## HfCo4Ga3 (P4/mmm), scandium replacing hafnium, 1 out of 4
PBEsol results
density of states within about 0.4 eV of the Fermi level: 0.636 states/eV per atom

## PtSeTe(010) surface (P2_1/m), 9.8 Å thick
PBEsol results
mean distance to the nearest neighbour: 2.500 Å
distance between the film's outermost nuclei: 7.913 Å
shortest distance between two atoms: 2.415 Å

## Sb4SeSTe4 (Pm)
rVV10 results
remark: doubtful: it includes the strain energy of another functional's geometry
formation energy: -0.14 eV per atom

## Ti2RhNiSb2 (R3m), neutral titanium vacancy (10-fold site), vs. pure elements, 24 atoms/cell
r2SCAN results
formation energy: -0.35 eV

## SnGeSe3 (P2_1/c)
r²SCAN+rVV10 results
lattice constant a: 7.491 Å
lattice constant b: 10.44 Å
lattice constant c: 7.273 Å

## CaYCu2Ga4(110) surface (Amm2), 5.3 Å thick
HSE06 results
remark: doubtful
density of states within about 0.2 eV of the Fermi level: 0.445 states/eV per atom

## Y4Ru6SiGe9 (P1), far pair
PBEsol results
remark: doubtful: the reference from which the result counts may be unsound
interaction energy of the pair (negative for attraction): 0.122 eV

## SrNi4O8 (R-3m), iridium replacing nickel (site 1 of 2), 1 out of 8
BEEF-vdW results
density of states within about 0.4 eV of the Fermi level: 0.592 states/eV per atom
spin polarisation near the Fermi level: 42.88 %
net spin moment of the cell: 2.96 μB
largest spin moment on one atom: 1.192 μB